First-principles data

HSE06 on r2SCAN geometries predicts that an O atom (bonded to 2 Ga and 1 Zn; 3.87 Å from the defect) at an O vacancy (charge +2; the missing O was bonded to 1 Ga and 3 Zn; nearest metals Ga at 2.3 Å, Zn at 2.6 Å, Zn at 3.1 Å, Zn at 3.5 Å and Ga at 3.6 Å) in low-density amorphous InGaZnO4 (5.53 g/cm³) (remark: such values missed their lab check; a learned potential made the glass) has a quadrupole coupling C_Q of ¹⁷O of 5.95 MHz.

LAK on r2SCAN geometries predicts that an O atom (bonded to 1 In and 2 Zn; to 2 In and 2 Zn without the defect; 3.41 Å from the defect) at interstitial H (charge -1; as H on metal; nearest metals Zn at 1.6 Å, Zn at 1.7 Å, In at 2.7 Å, In at 3.4 Å and Ga at 3.6 Å) in In-Ga-Zn oxide (amorphous, 5:1:6 metal atomic ratio) (remark: such values missed their lab check; a learned potential made the glass; usually not the lowest form at this charge; includes a lasting rearrangement of the glass) has a quadrupole coupling C_Q of ¹⁷O of 3.52 MHz.

r²SCAN gives an O atom (bonded to 1 Ga and 2 Zn at 1.81 to 1.89 Å) in In-Ga-Zn oxide (amorphous, 1:3:6 metal atomic ratio) (pristine, quenched model 4) (remark: such values missed their lab check; a learned potential made the glass) a quadrupole coupling C_Q of ¹⁷O of 4.98 MHz and a field-gradient asymmetry η of 0.59.

LAK on r2SCAN geometries predicts that an O atom (bonded to 4 Zn; 3.95 Å from the defect) at interstitial H (charge +1; as a hydroxyl; nearest metals Zn at 2.4 Å, Zn at 2.5 Å, Zn at 2.6 Å, In at 2.7 Å and Zn at 2.8 Å) in amorphous In-Zn mixed oxide with a molar In-to-Zn ratio of 1:3 (remark: such values missed their lab check; a learned potential made the glass; includes a lasting rearrangement of the glass) has a quadrupole coupling C_Q of ¹⁷O of -2.77 MHz.

HSE06 on r2SCAN geometries predicts that an O atom (bonded to 1 In and 3 Zn; 3.12 Å from the defect) at an O vacancy (charge +2; the missing O was bonded to 2 In, 1 Ga and 1 Zn; nearest metals In at 2.1 Å, Zn at 2.4 Å, Ga at 2.4 Å, In at 2.7 Å and In at 3.5 Å) in In-Ga-Zn oxide (amorphous, 2:1:1 metal atomic ratio) (remark: such values missed their lab check; a learned potential made the glass; the structure isn't a minimum in HSE06) has a quadrupole coupling C_Q of ¹⁷O of -3.75 MHz.

r²SCAN predicts that an O atom (bonded to 2 Ga and 1 Zn; 3.71 Å from the defect) at interstitial H (charge +1; as a hydroxyl; nearest metals Ga at 2.3 Å, Zn at 2.4 Å, Ga at 2.5 Å, Zn at 2.7 Å and Ga at 2.9 Å) in amorphous In-Ga-Zn oxide (In:Ga:Zn = 1:2:1) (remark: such values missed their lab check; a learned potential made the glass) has a quadrupole coupling C_Q of ¹⁷O of 5.28 MHz and a field-gradient asymmetry η of 0.76.

LAK on r2SCAN geometries gives an O atom (bonded to 2 Ga and 1 Zn; 2.70 Å from the defect) at an O vacancy holding two H (charge +2; as one H on metal and a hydroxyl; the missing O was bonded to 1 In, 1 Ga and 2 Zn; nearest metals Ga at 1.7 Å, Zn at 2.1 Å, Zn at 2.3 Å, In at 2.8 Å and Ga at 3.5 Å) in In-Ga-Zn oxide (amorphous, 1:3:2 metal atomic ratio) (remark: such values missed their lab check; a learned potential made the glass) a quadrupole coupling C_Q of ¹⁷O of 4.62 MHz.

HSE06 on r2SCAN geometries gives an O atom (bonded to 4 Ga at 1.89 to 2.29 Å) in amorphous In-Ga mixed oxide with a molar In-to-Ga ratio of 1:2 (pristine, quenched model 1) (remark: such values missed their lab check; a learned potential made the glass) a quadrupole coupling C_Q of ¹⁷O of 3.14 MHz.

LAK on r2SCAN geometries gives an O atom (bonded to 2 In and 2 Zn; 2.55 Å from the defect) at interstitial H (charge -1; as H on metal; nearest metals In at 1.8 Å, Ga at 1.8 Å, Zn at 2.8 Å, Ga at 3.0 Å and In at 3.1 Å) in In-Ga-Zn oxide (amorphous, 2:3:1 metal atomic ratio) (remark: such values missed their lab check; a learned potential made the glass; usually not the lowest form at this charge) a quadrupole coupling C_Q of ¹⁷O of 1.24 MHz.

LAK on r2SCAN geometries gives an O atom (of a hydroxyl; neighbours Zn at 2.09 Å (which has 4 O), In at 2.16 Å (6 O), Zn at 2.18 Å (6 O); H at 0.977 Å; 0.98 Å from the defect) at interstitial H (charge +1; as a hydroxyl; nearest metals Zn at 2.4 Å, Zn at 2.6 Å, In at 2.7 Å, In at 2.7 Å and In at 2.8 Å) in amorphous In-Ga-Zn oxide (In:Ga:Zn = 2:2:1) (remark: such values missed their lab check; a learned potential made the glass) a quadrupole coupling C_Q of ¹⁷O of -5.85 MHz and a field-gradient asymmetry η of 0.50.

LAK on r2SCAN geometries gives an O atom (bonded to 3 In and 1 Zn; 2.96 Å from the defect) (the higher in coupling of 2 such) at an O vacancy holding one H (charge -1; as H on metal; the missing O was bonded to 1 Ga and 2 Zn; nearest metals In at 1.6 Å, In at 1.8 Å, Zn at 1.9 Å, Zn at 3.5 Å and In at 3.6 Å) in In-Ga-Zn oxide (amorphous, 5:1:3 metal atomic ratio) (remark: such values missed their lab check; a learned potential made the glass; it may ionize in a larger cell; metals trap two of the electrons, and in HSE06 such forms are almost never as stable as charge +1) a quadrupole coupling C_Q of ¹⁷O of 2.54 MHz.

HSE06 on r2SCAN geometries predicts that an O atom (bonded to 2 In and 1 Ga at 1.81 to 2.12 Å) in amorphous In-Ga mixed oxide with a molar In-to-Ga ratio of 2:1 (pristine, quenched model 1) (remark: such values missed their lab check; a learned potential made the glass) has a quadrupole coupling C_Q of ¹⁷O of 5.69 MHz.

r²SCAN predicts that an O atom (bonded to 2 In and 2 Ga; 3.31 Å from the defect) at an O vacancy holding two H (charge 0; as two H on metals; the missing O was bonded to 1 In and 2 Ga; nearest metals Ga at 1.9 Å, Ga at 2.0 Å, In at 2.2 Å, In at 3.2 Å and Ga at 3.2 Å) in amorphous In-Ga oxide (In:Ga = 1:1) (remark: such values missed their lab check; a learned potential made the glass) has a quadrupole coupling C_Q of ¹⁷O of -3.30 MHz and a field-gradient asymmetry η of 0.41.

r²SCAN gives an O atom (neighbours In at 2.03 Å (which has 5 O), In at 2.04 Å (4 O), In at 2.15 Å (6 O); 2.81 Å from the defect) at an O vacancy holding one H (charge -1; as H on metal; the missing O was bonded to 3 In and 1 Ga; nearest metals Ga at 1.7 Å, In at 2.4 Å, In at 2.6 Å, In at 2.9 Å and In at 3.4 Å) in In-Ga-Zn oxide (amorphous, 3:1:1 metal atomic ratio) (remark: such values missed their lab check; a learned potential made the glass; it may ionize in a larger cell; metals trap two of the electrons, and in HSE06 such forms are almost never as stable as charge +1; includes a lasting rearrangement of the glass; the sign means little, as η is near 1) a quadrupole coupling C_Q of ¹⁷O of 3.09 MHz and a field-gradient asymmetry η of 0.97.

r2SCAN with semicore states predicts that an O atom (bonded to 4 In at 2.18 to 2.31 Å) (the lower in coupling of 2 such) in amorphous In-Ga mixed oxide with a molar In-to-Ga ratio of 3:1 (pristine, quenched model 2) (remark: such values missed their lab check; a learned potential made the glass) has a quadrupole coupling C_Q of ¹⁷O of -2.61 MHz.

HSE06 on r2SCAN geometries predicts that an O atom (bonded to 5 Zn at 1.98 to 2.38 Å) in amorphous In-Zn mixed oxide with a molar In-to-Zn ratio of 1:5 (pristine, quenched model 1) (remark: such values missed their lab check; a learned potential made the glass) has a quadrupole coupling C_Q of ¹⁷O of -1.99 MHz.

r²SCAN predicts that an O atom (bonded to 2 In and 1 Zn at 1.92 to 2.06 Å) in In-Ga-Zn oxide (amorphous, 2:1:3 metal atomic ratio) (pristine, quenched model 1) (remark: such values missed their lab check; a learned potential made the glass) has a quadrupole coupling C_Q of ¹⁷O of 5.13 MHz and a field-gradient asymmetry η of 0.41.

LAK on r2SCAN geometries predicts that an O atom (bonded to 1 Ga and 2 Zn at 1.80 to 1.96 Å) in amorphous In-Ga-Zn oxide (In:Ga:Zn = 1:1:2) (defect-free, quenched sample 2) (remark: such values missed their lab check; a learned potential made the glass; the sign means little, as η is near 1) has a quadrupole coupling C_Q of ¹⁷O of -4.14 MHz.

HSE06 on r2SCAN geometries predicts that an O atom (bonded to 2 Ga and 2 Zn; to 1 Ga and 2 Zn without the defect; 3.93 Å from the defect) at interstitial H (charge +1; as a hydroxyl; nearest metals Ga at 2.3 Å, Ga at 2.3 Å, Zn at 2.7 Å, In at 2.8 Å and Zn at 3.0 Å) in amorphous In-Ga-Zn oxide (In:Ga:Zn = 2:1:2) (remark: such values missed their lab check; a learned potential made the glass) has a quadrupole coupling C_Q of ¹⁷O of 3.88 MHz.

HSE06 on r2SCAN geometries predicts that an O atom (bonded to 1 In and 3 Zn; 2.69 Å from the defect) at interstitial H (charge -1; as H on metal; nearest metals In at 1.7 Å, Zn at 2.4 Å, Zn at 2.4 Å, Zn at 2.5 Å and In at 2.8 Å) in In-Ga-Zn oxide (amorphous, 3:1:2 metal atomic ratio) (remark: such values missed their lab check; a learned potential made the glass; usually not the lowest form at this charge) has a quadrupole coupling C_Q of ¹⁷O of 4.15 MHz.

r2SCAN with semicore states gives an O atom (bonded to 3 In and 1 Ga at 1.88 to 2.23 Å) in In-Ga-Zn oxide (amorphous, 10:1:1 metal atomic ratio) (pristine, quenched model 4) (remark: such values missed their lab check; a learned potential made the glass) a quadrupole coupling C_Q of ¹⁷O of -2.95 MHz.

HSE06 on r2SCAN geometries gives an O atom (bonded to 3 In; 3.05 Å from the defect) at interstitial H (charge -1; as a hydroxyl; nearest metals In at 2.7 Å, In at 2.8 Å, In at 2.9 Å, In at 3.0 Å and In at 3.1 Å) in amorphous In2O3 (remark: such values missed their lab check; a learned potential made the glass; it may ionize in a larger cell; metals trap two of the electrons, and in HSE06 such forms are almost never as stable as charge +1) a quadrupole coupling C_Q of ¹⁷O of 5.87 MHz.

r²SCAN predicts that an O atom (bonded to 3 Ga; 1.99 Å from the defect) at interstitial H (charge +1; as a hydroxyl; nearest metals Ga at 2.4 Å, Ga at 2.6 Å, In at 2.7 Å, Ga at 2.9 Å and Ga at 3.6 Å) in amorphous In-Ga mixed oxide with a molar In-to-Ga ratio of 1:5 (remark: such values missed their lab check; a learned potential made the glass) has a quadrupole coupling C_Q of ¹⁷O of -3.45 MHz and a field-gradient asymmetry η of 0.75.

LAK on r2SCAN geometries gives an O atom (bonded to 2 In and 2 Zn at 1.97 to 2.30 Å) in amorphous In-Zn oxide (In:Zn = 2:1) (defect-free, quenched sample 1) (remark: such values missed their lab check; a learned potential made the glass) a quadrupole coupling C_Q of ¹⁷O of 3.17 MHz.

HSE06 on r2SCAN geometries gives an O atom (bonded to 3 Ga; 3.59 Å from the defect) at interstitial H (charge -1; as H on metal; nearest metals Ga at 1.6 Å, Ga at 1.7 Å, Ga at 2.5 Å, Ga at 2.6 Å and Ga at 3.2 Å) in amorphous-phase Ga2O3 (remark: such values missed their lab check; a learned potential made the glass; usually not the lowest form at this charge) a quadrupole coupling C_Q of ¹⁷O of 5.21 MHz.